Simulation summary

SevenNet-l3i5 (machine-learned potential) gives rocksalt zirconium(III) nitride (space group #225) (under uniaxial strain of -2.4% in the [110] direction) a lowest optical phonon at the zone centre (negative if imaginary) of 452.4 cm⁻¹. DFT-PBEsol predicts that SrEuTi<sub>2</sub>O<sub>6</sub> (space group #225) has a volume of 12 Å³ per atom. MACE-MPA-0 (machine-learned potential) predicts that SnZnO2 (space group P3m1) (remark: doubtful: it relaxed to a cell whose proportions differ from the given one's by over 8%) has a volume of 17 Å³ per atom. PBE0@PBE predicts that ordered NaTa<sub>0.5</sub>Nb<sub>0.5</sub>O<sub>3</sub> (space group #6) has a computed band gap of 4.7 eV. PBE0@PBE predicts that fersmite (calcium metaniobate) ((001) in-plane biaxial strain of +1.5%) has a computed smallest direct gap of 6.580 eV. DFT (r2SCAN) gives SbBiN<sub>2</sub>O (space group #9) (+3.6% [010]/[001] shear strain) an energy relative to the unstrained cell of 2.606 meV/atom and a shear stress of 1.369 GPa. PW91 gives ordered Ta<sub>1.5</sub>Nb<sub>0.5</sub>S<sub>5</sub> (space group #99) (at 2 GPa) a density of states within about 0.4 eV of the Fermi level of 0.428 states/eV per atom. PET-OMAD-S (machine-learned potential) predicts that ordered PtGe<sub>0.25</sub>Si<sub>0.75</sub> (space group #6) (under uniaxial strain of +1% in the [100] direction) has an energy relative to the unstrained cell of 0.523 meV/atom and a uniaxial stress, positive in tension of 1.142 GPa.